[optB88-vdW//r²SCAN+rVV10] amorphous SiO₂ surface bearing 4.1 OH groups per nm², trimethylindium adsorbed on a full inhibitor layer of (dimethylamino)trimethylsilane (bound by SiMe3(NMe2) + H* → SiC3H9* + C2H7N; 2.8 per nm²), surface cell area 1.45 nm² (remark: not checked against measurements; one patch of a glass that a learned potential made; the slab has a lower form): molecular adsorption energy (negative if bound) = -0.74 eV
[rev-vdW-DF2//r²SCAN+rVV10] amorphous Al₂O₃ surface bearing 7.2 OH groups per nm², MoO2Cl2 adsorbed on a full inhibitor layer of acetic acid (bound by AcOH + OH* → C2H3O2* + H2O; 5.4 per nm²), less one molecule per cell,, surface cell area 1.11 nm² (remark: not checked against measurements; one patch of a glass that a learned potential made; the reference layer relaxed to a lower form; the slab has a lower form): molecular adsorption energy (negative if bound) = -0.89 eV
[rev-vdW-DF2//r²SCAN+rVV10] bare Mo(110), MoO2Cl2 adsorbed on a full inhibitor layer of N,N-dimethylaniline (bound by PhNMe2 → C8H10N* + ½ H2; 2.0 per nm²), 1.54 nm² cell (remark: not checked against measurements): molecular adsorption energy (negative if bound) = -2.65 eV
[RPBE//r²SCAN+rVV10] unpassivated (010)-oriented NiSi (Pnma axes, with b the smallest lattice constant), HfCl4 adsorbed, surface cell area 1.13 nm² (remark: not checked against measurements; includes a rearrangement of the surface; the slab has a lower form): molecular adsorption energy (negative if bound) = -0.02 eV
[HSE06-D3(BJ)//r²SCAN+rVV10] amorphous Si₂N₂O surface terminated with 1.7 NH₂, 3.4 OH and 3.4 NH groups per nm², B2H6 adsorbed, surface cell area 1.18 nm² (remark: not checked against measurements; one patch of a glass that a learned potential made; the slab has a lower form): molecular adsorption energy (negative if bound) = -0.41 eV
[HSE06-D3(BJ)//r²SCAN+rVV10] hydroxylated (1̄11) surface of monoclinic ZrO₂, with 4.5 bridging OH groups per nm², tricarbonyl(trimethylenemethane)ruthenium adsorbed on a full inhibitor layer of aniline (bound by aniline + OH* → C6H6N* + H2O; 2.3 per nm²), less one molecule per cell,, surface cell area 1.33 nm² (remark: not checked against measurements): molecular adsorption energy (negative if bound) = -1.10 eV
[ωB97M-V//r²SCAN+rVV10] Si(100)-2×1:H, with a single H on every dimer atom, AsH3 adsorbed, surface cell area 1.18 nm² (remark: not checked against measurements): molecular adsorption energy (negative if bound) = -0.28 eV
[r²SCAN+rVV10] bare C54-TiSi2(001), MoCl5 adsorbed on a full inhibitor layer of trimethoxy(propyl)silane (bound by Si(nPr)(OMe)3 → SiC5H13O2* + CH3O*; 1.3 per nm²), less one molecule per cell,, 1.57 nm² cell (remark: not checked against measurements; the slab has a lower form): molecular adsorption energy (negative if bound) = -8.01 eV